Simulation summary

Within RPBE//rev-vdW-DF2, Cu(acac)2 adsorbed on Al-terminated θ-CuAl2(001) precovered with 2.7 CH3CH(CH2)CH3 per nm² (1.83 nm² cell, acac: acetylacetonate) (remark: the same calculation in rev-vdW-DF2 missed its lab check on clean surfaces; the surface itself rearranges; it may split as it lands; the search may have missed a lower arrangement of the layer) is found to have an adsorption energy (negative if bound) of 0.06 eV.
Within RPA+rSE@PBEsol//r2SCAN+rVV10, the TiCl4 + clean bixbyite In2O3(111) system (undissociated, 0.56 molecules/nm²) (remark: not checked against measurements; partly dissociated, with a bond stretched by over 18%; at best metastable, as a reacted form is lower in r2SCAN+rVV10; a bond of the surface opens) is found to have an adsorption energy (negative if bound) of -2.28 eV.
Within r2SCAN+rVV10//rev-vdW-DF2, adsorbed PF3 on Al/Ni-terminated NiAl(110) (remark: the same calculation in rev-vdW-DF2 missed its lab check) is found to have an adsorption energy (negative if bound) of -1.39 eV and a formation energy (against HF(g), PH3(g) and H2(g)) of -2.78 eV.
HexSH adsorbed on hydroxylated monoclinic HfO2(-111), with 2.3 terminal OH and 2.3 bridging OH per nm² (undissociated, 0.76 molecules/nm²) was studied in RPBE-D3//r2SCAN+rVV10 (remark: not checked against measurements), where its adsorption energy (negative if bound) equals -1.22 eV.
adsorbed atomic Cl on Si-terminated, (112)-oriented tetragonal MoSi2 predosed with O to a coverage of 12.1 × 10¹⁴ atoms/cm² (slab cell with a surface area of 1.24 nm²) was studied in optB88-vdW//rev-vdW-DF2 (remark: the same calculation in rev-vdW-DF2 missed its lab check on clean surfaces; the surface itself rearranges; the layer has a lower arrangement that the search missed; may include a further rebuilding of the surface), where its adsorption energy (negative if bound) equals -3.48 eV and its change in adsorption energy from the clean surface (positive if weaker) equals 0.28 eV.
H2S adsorbed on Si(110)-(1×1)-H with monolayer H termination of the top Si atoms (undissociated, 0.80 molecules/nm²) was studied in rev-vdW-DF2//r2SCAN+rVV10 (remark: not checked against measurements), where its adsorption energy (negative if bound) equals -0.15 eV.
Within HSE06-D3//r2SCAN+rVV10, O2 adsorbed on hydroxylated β-Ga2O3(010) with 5.8 terminal OH and 5.8 bridging OH per nm² (undissociated, 0.73 molecules/nm²) (remark: not checked against measurements) is found to have an adsorption energy (negative if bound) of -0.12 eV.
CH2NH/t-WSi2(112) (Si-terminated) was studied in optB88-vdW//rev-vdW-DF2 (remark: the same calculation in rev-vdW-DF2 missed its lab check), where its adsorption energy (negative if bound) equals -1.83 eV and its formation energy (against CH4(g), NH3(g) and H2(g)) equals 0.51 eV.
Within r2SCAN+rVV10//rev-vdW-DF2, Mo(PhEt)2 adsorbed on Mo(110) precovered with 4.6 H per nm² (1.75 nm² cell, PhEt: ethylbenzene) (remark: the same calculation in rev-vdW-DF2 missed its lab check on clean surfaces) is found to have an adsorption energy (negative if bound) of -2.24 eV and a change in adsorption energy from the clean surface (positive if weaker) of 0.27 eV.
AsH3 adsorbate on clean α-quartz SiO2(0001), siloxane-terminated (undissociated, 0.70 molecules/nm²) was studied in rev-vdW-DF2//r2SCAN+rVV10 (remark: not checked against measurements), where its adsorption energy (negative if bound) equals -0.17 eV.
Within rev-vdW-DF2, acetic acid adsorbed on Ru(0001), with a full layer of H in fcc hollows (undissociated, 0.99 molecules/nm²) (remark: not checked against measurements) is found to have an adsorption energy (negative if bound) of -0.30 eV.
SiMe3(NHSiMe3) adsorbed on amorphous InGaZnO4 with 6.9 OH per nm² (coverage 0.86 per nm², intact) was studied in RPBE-D3//r2SCAN+rVV10 (remark: not checked against measurements; one small patch, and a learned potential made the glass; the surface is metastable, as it has a lower form), where its adsorption energy (negative if bound) equals -1.27 eV.
Si2Cl6 adsorbed on the NiSi (010) facet terminated by nickel and silicon (b axis shortest, c axis longest) was studied in optB88-vdW//rev-vdW-DF2 (remark: the same calculation in rev-vdW-DF2 missed its lab check), where its adsorption energy (negative if bound) equals -0.71 eV and its formation energy (against HCl(g), SiH4(g) and H2(g)) equals -5.62 eV.
aniline adsorbed on bare In0.5Ga0.5As(110) (undissociated, 0.69 molecules/nm²) was studied in r2SCAN+rVV10 (remark: this method missed its lab check; the alloy is an ordered stand-in), where its adsorption energy (negative if bound) equals -1.37 eV.
a cyclo[C(CHCH3)CHCHCHCH] adsorbate on CsCl-type RuSi(110), Ru/Si-terminated was studied in optB88-vdW//rev-vdW-DF2 (remark: the same calculation in rev-vdW-DF2 missed its lab check), where its adsorption energy (negative if bound) equals -1.61 eV and its formation energy (against CH4(g) and H2(g)) equals 6.61 eV.
surface-bound SiCl2F2 on silicon-terminated NbSi2(10-12) was studied in r2SCAN+rVV10//rev-vdW-DF2 (remark: the same calculation in rev-vdW-DF2 missed its lab check), where its adsorption energy (negative if bound) equals -0.34 eV and its formation energy (against HF(g), SiH4(g), HCl(g) and H2(g)) equals -4.76 eV.